Crystal & Theory & Remark & Result \\
\hline
Pmn21 Cu2ZnSiS4(010) on Fm-3m PbF2(111) & r2SCAN+rVV10 & - & separation work 0.470 J m-2; shortest distance across the interface 2.04 angstrom; dipole potential step across the interface 0.0818 eV \\
cubic PtSn$_{2}$(110)/cubic TaN(100) interface & r2SCAN+rVV10 & - & separation work 1.62 J m-2; shortest distance across the interface 2.64 angstrom; V$_{CPD}$ 1.49 eV \\
P42/mnm Ti2N(210) on I41/amd TaBO4(100) & r2SCAN+rVV10 & this method failed a lab check: work of separation & separation work 2.90 J m-2 \\
R32 Ga7Te10(01-12) on Pnma LaScO3(001) & r2SCAN+rVV10 & - & separation work 0.711 J m-2; shortest distance across the interface 1.84 angstrom; dipole potential step across the interface 0.436 eV \\
F-43m GaAs(110) on R-3 CaSnF6(01-12) & r2SCAN+rVV10 & - & separation work 0.492 J m-2; shortest distance across the interface 2.10 angstrom; dipole potential step across the interface 0.604 eV \\
monoclinic MoO$_{2}$(10$\bar{1}$)/zinc-blende ZnTe(110) interface & r2SCAN+rVV10 & this method failed a lab check: work of separation & separation work 0.496 J m-2 \\
cubic RbBr(110)/cubic Si(100) interface, lattice match 4 & r2SCAN+rVV10 & - & separation work 0.521 J m-2; shortest distance across the interface 2.48 angstrom; dipole potential step across the interface -1.78 eV \\
bcc K(110)/CrB-type TaB(010) interface & r2SCAN+rVV10 & - & separation work 0.923 J m-2; shortest distance across the interface 3.07 angstrom; V$_{CPD}$ -2.51 eV \\
P42/mnm TaO2(100) on Fm-3m Cu(100), fit 4 & r2SCAN+rVV10 & - & separation work 0.921 J m-2; shortest distance across the interface 1.94 angstrom; V$_{CPD}$ 0.249 eV \\
cubic CsH(111)/fluorite CaF$_{2}$(111) interface & r2SCAN+rVV10 & - & separation work 0.110 J m-2; shortest distance across the interface 3.24 angstrom; dipole potential step across the interface 0.0999 eV \\
rhombohedral PdCoO$_{2}$(0001)/orthorhombic MoP$_{2}$(111) interface & r2SCAN+rVV10 & - & separation work 4.39 J m-2; shortest distance across the interface 2.19 angstrom; V$_{CPD}$ -0.303 eV \\
Im-3m Li(111) on P-31c Ti3O(0001) & r2SCAN+rVV10 & - & separation work 2.25 J m-2; shortest distance across the interface 1.96 angstrom; V$_{CPD}$ -1.77 eV \\
Fm-3m Pt(100) on Pnma PbBi2S4(001) & r2SCAN+rVV10 & this method failed a lab check: work of separation & separation work 2.27 J m-2 \\
Pmmn Cu3Sn(100) on Fm-3m PbTe(111) & r2SCAN+rVV10 & this method failed a lab check: work of separation & separation work 0.582 J m-2 \\
hexagonal AgCoO$_{2}$(0001)/orthorhombic FeP$_{2}$(001) interface & r2SCAN+rVV10 & - & separation work 2.27 J m-2; shortest distance across the interface 2.42 angstrom; dipole potential step across the interface -0.916 eV \\
Pb(111) on Nb2O5(111) (B-type pentoxide structure) & r2SCAN+rVV10 & this method failed a lab check: a work of adhesion's change between two substrates & ideal work of separation (W$_{sep}$) 0.410 J m-2; work of adhesion W$_{ad}$ (at most 2γ_metal) 0.408 J m-2; equilibrium wetting angle θ$_{eq}$ 97.1 degrees \\
Fm-3m Pd(111) on Fm-3m CaO(100) & r2SCAN+rVV10 & this method failed a lab check: work of separation & separation work 1.27 J m-2 \\
hexagonal ZnO(11$\bar{2}$0)/monoclinic Y$_{2}$MoO$_{6}$(100) interface & r2SCAN+rVV10 & - & separation work 1.67 J m-2; shortest distance across the interface 1.92 angstrom; dipole potential step across the interface 0.358 eV \\
fcc Al(111)/orthorhombic As$_{2}$O$_{5}$(101) interface & r2SCAN+rVV10 & this method failed a lab check: work of separation & separation work 2.96 J m-2 \\
trigonal Sc$_{2}$C(0001)/bcc W(111) interface & r2SCAN+rVV10 & - & separation work 3.02 J m-2; shortest distance across the interface 2.04 angstrom; V$_{CPD}$ -0.116 eV \\
hexagonal Zr(0001)/hexagonal Zr$_{3}$Al$_{3}$C$_{5}$(0001) interface & r2SCAN+rVV10 & - & separation work 4.21 J m-2; shortest distance across the interface 2.57 angstrom; V$_{CPD}$ -0.167 eV \\
rhombohedral As(0001)/orthorhombic CaBr$_{2}$(010) interface & r2SCAN+rVV10 & this method failed a lab check: work of separation & separation work 0.170 J m-2 \\
tetragonal CuAl$_{2}$(101)/hexagonal WC(10$\bar{1}$1) interface & r2SCAN+rVV10 & - & separation work 3.47 J m-2; shortest distance across the interface 2.06 angstrom; V$_{CPD}$ 0.462 eV \\
cubic TiRu(100)/antiperovskite Ti$_{3}$InN(100) interface & r2SCAN+rVV10 & - & separation work 6.13 J m-2; shortest distance across the interface 2.07 angstrom; V$_{CPD}$ 0.337 eV \\
Cmce Ga(100) on Pnma TiB(101) & r2SCAN+rVV10 & - & separation work 3.58 J m-2; shortest distance across the interface 2.27 angstrom; V$_{CPD}$ 1.27 eV \\
orthorhombic CaAg(001)/cubic Fe(110) interface, lattice match 2 & r2SCAN+rVV10 & - & separation work 2.41 J m-2; shortest distance across the interface 2.63 angstrom; V$_{CPD}$ -1.86 eV \\
tetragonal Sn(101)/hexagonal TaS$_{2}$(0001) interface & r2SCAN+rVV10 & - & separation work 0.953 J m-2; shortest distance across the interface 2.66 angstrom; V$_{CPD}$ -1.78 eV \\
Ru(0001)/Ta$_{2}$C(01$\bar{1}$2) & r2SCAN+rVV10 & - & ideal work of separation (W$_{sep}$) 4.49 J m-2; work of adhesion W$_{ad}$ (at most 2γ_metal) 4.49 J m-2; equilibrium wetting angle θ$_{eq}$ 67.4 degrees; equilibrium interfacial distance d$_{0}$ 1.92 angstrom \\
Cmcm V2B3(010) on Pm-3m YB6(110) & r2SCAN+rVV10 & - & separation work 4.65 J m-2; shortest distance across the interface 1.67 angstrom; V$_{CPD}$ -1.34 eV \\
Fm-3m CaS(100) on I4/mmm Sr3Ti2O7(001) & r2SCAN+rVV10 & - & separation work 1.41 J m-2; shortest distance across the interface 2.45 angstrom; dipole potential step across the interface 2.05 eV \\
cubic Nb$_{3}$Al$_{2}$C(110)/fcc Cu(110) interface, lattice match 2 & r2SCAN+rVV10 & - & separation work 3.54 J m-2; shortest distance across the interface 2.28 angstrom; V$_{CPD}$ -0.539 eV \\
Cmcm TiSi2(010) on Im-3m W(110), fit 3 & r2SCAN+rVV10 & - & separation work 4.71 J m-2; shortest distance across the interface 2.48 angstrom; V$_{CPD}$ 0.285 eV \\